crystal	space group	functional	bulk modulus [GPa]
ScRhPtPd	Pmmm	MACE-MPA-0 (machine-learned potential)	159